formula, system, theory, remark, result
a-HfO2 functionalized with OH at 6.7 groups/nm², "C atom (bonded to 3 H and C) of intact adsorbed EtSH, θ = 0.84 nm⁻²", r2SCAN ΔSCF on r2SCAN+rVV10 geometries, "not checked against measurements; one small patch, and a learned potential made the glass", C 1s XPS chemical shift from C bound to 3 H and one C in gas-phase CH3CH2SH -1.17 eV; initial-state part of the C 1s shift (relative to C bonded to 3 H and C in gaseous EtSH) 0.03 eV; final-state (screening) part of the C 1s shift (relative to C bonded to 3 H and C in gaseous EtSH) -1.20 eV
"NH2/NH-terminated a-Si3N4 (4.3 NH2 nm⁻², 4.3 NH nm⁻²)", "C atom (bonded to H, 2 C and Zr; one of 5 alike) of intact adsorbed ZrCp(NMe2)3, θ = 0.86 nm⁻²", HSE06 ΔSCF on r2SCAN+rVV10 geometries, "not checked against measurements; one small patch, and a learned potential made the glass; the surface is metastable, as it has a lower form; partly dissociated, with a bond stretched by over 18%; a bond of the surface opens", "core-level C 1s binding-energy shift (relative to C bonded to H, 2 C and Zr in gaseous ZrCp(NMe2)3) -0.32 eV"
amorphous SiO2 with 4.1 OH per nm², "C atom (in a molecule with no bond to the surface; bonded to H and 2 N; C-N 1.32 to 1.36 Å) of intact adsorbed 1,2,4-triazole, coverage 0.69 per nm²", r2SCAN ΔSCF on r2SCAN+rVV10 geometries, "not checked against measurements; one small patch, and a learned potential made the glass; the surface is metastable, as it has a lower form", "core-level C 1s binding-energy shift (relative to C bonded to H and 2 N in gaseous triazole, 1.32 and 1.36 Å from its heavy neighbours) 0.23 eV; initial-state part of the C 1s shift (relative to C bonded to H and 2 N in gaseous triazole, 1.32 and 1.36 Å from its heavy neighbours) 1.06 eV; final-state (screening) part of the C 1s shift (relative to C bonded to H and 2 N in gaseous triazole, 1.32 and 1.36 Å from its heavy neighbours) -0.83 eV"
hydroxylated α-Al2O3(0001) slab carrying 15.3 bridging OH groups per square nanometer of surface, "C atom (in C2H6AlO3; bonded to 2 H, O and Al) of the adsorbed product of the step O-AlMe2* + O3 → O-AlMe(CH2-OOOH)* (earlier: AlMe3 monomer binds at O-H and loses Me as CH4), θ = 0.73 nm⁻²", r2SCAN ΔSCF on r2SCAN+rVV10 geometries, not checked against measurements; the product may have lower forms, ΔBE(C 1s) vs. C bonded to 3 H and Al in AlMe3(g) -0.60 eV; initial-state shift ΔE_init(C 1s) relative to C bonded to 3 H and Al in a free AlMe3 molecule 0.40 eV; final-state (screening) part of the C 1s shift (relative to C bonded to 3 H and Al in gaseous AlMe3) -1.00 eV
Si0.5Ge0.5(100)-(2×1) slab whose dimer atoms each carry one H, "C atom (in C4H12HfO4; bonded to 3 H and O; C-O 1.46 Å) of reacted Hf(OMe)4 (inserted into a surface Ge-Si bond), θ = 0.82 nm⁻²", HSE06 ΔSCF on r2SCAN+rVV10 geometries, "not checked against measurements; one random arrangement of the alloy; other products may be lower; less sure, as electrons probably drifted into a level that the hole pulls down", shift in carbon 1s binding energy from that of C bonded to 3 H and O in vapor-phase hafnium tetramethoxide -0.44 eV
(2×2) phase of fcc-site O on Ir(111) at 1/4 ML coverage, "C atom (in C2H5Zn; bonded to 2 H, C and Zn) of reacted ZnEt2 (split into C2H5Zn (on Ir) and C2H5 (on Ir)), θ = 0.98 nm⁻²", PBEsol ΔSCF on r2SCAN+rVV10 geometries, not checked against measurements; other products may be lower, "core-level C 1s binding-energy shift (relative to C bonded to 2 H, C and Zn in gaseous ZnEt2, after adding the adsorbate-free surface's work function) -0.92 eV"
bare Rh(111), "C atom (bonded to 3 H and Si; C-Si 1.89 Å) of intact adsorbed SiMe4, coverage 1.01 per nm²", RPBE ΔSCF on r2SCAN+rVV10 geometries, not checked against measurements, "core-level C 1s binding-energy shift (relative to C bonded to 3 H and Si in gaseous SiMe4, after adding the adsorbate-free surface's work function) -1.43 eV"
clean Al(111), "C atom (bonded to 3 H and N; one of 2 alike) of intact adsorbed SiMe3(NMe2), θ = 0.91 nm⁻²", r2SCAN ΔSCF on r2SCAN+rVV10 geometries, not checked against measurements; the hole is probably overscreened in this small cell, C 1s core-level shift vs. C bound to 3 H and N in gas-phase DMATMS after adding the work function of the adsorbate-free surface -0.63 eV; final-state contribution to the C 1s core-level shift relative to C bonded to 3 H and N in gas-phase SiMe3(NMe2) (work function of the adsorbate-free surface added) -2.16 eV
"Ru(0001), with a quarter layer of O in hcp hollows (2×2)", "C atom (bonded to 3 C and Ru; one of 2 alike) of intact adsorbed tricarbonyl(2,3-dimethylbutadiene)ruthenium, coverage 0.99 per nm²", RPBE ΔSCF on r2SCAN+rVV10 geometries, "not checked against measurements; at best metastable, as a reacted form is lower", "core-level C 1s binding-energy shift (relative to C bonded to 3 C and Ru in gaseous Ru(dmbd)(CO)3, after adding the adsorbate-free surface's work function) -1.03 eV"
a-InGaZnO4 functionalized with OH at 6.9 groups/nm², "C atom (in CH3O; bonded to 3 H and O) of reacted MeOH (split into CH3O (on Ga) and H (on O)), θ = 0.86 nm⁻²", r2SCAN ΔSCF on r2SCAN+rVV10 geometries, "not checked against measurements; one small patch, and a learned potential made the glass; the surface is metastable, as it has a lower form; other products may be lower", binding-energy shift of the C 1s XPS peak relative to C attached to 3 H and one O in gaseous methyl alcohol -1.49 eV; initial-state part of the C 1s shift (relative to C bonded to 3 H and O in gaseous MeOH) -0.12 eV; final-state (screening) part of the C 1s shift (relative to C bonded to 3 H and O in gaseous MeOH) -1.37 eV
unpassivated silicon (100) in the p(2×2) tilted-dimer structure, "C atom (bonded to O and 2 C, and to Si of the surface) of intact adsorbed hexafluoroacetylacetone (enol), θ = 0.85 nm⁻²", HSE06 ΔSCF on r2SCAN+rVV10 geometries, not checked against measurements, "C 1s core-level shift (CLS) with respect to the C atom of the free Hhfac molecule that is bonded to O and 2 C and lies 1.31, 1.36 and 1.52 Å from its heavy neighbours -2.91 eV"
clean Mo(110), "C atom (in C5H15N2Si; bonded to 3 H and Si) of reacted SiMe2(NMe2)2 (split into C5H15N2Si (on Mo) and CH3 (on Mo)), θ = 0.89 nm⁻²", RPBE ΔSCF on r2SCAN+rVV10 geometries, not checked against measurements; other products may be lower, C 1s core-electron binding energy shift (ΔCEBE) from C attached to 3 H and one Si in an isolated SiMe2(NMe2)2 molecule after adding the work function of the surface without adsorbate -1.10 eV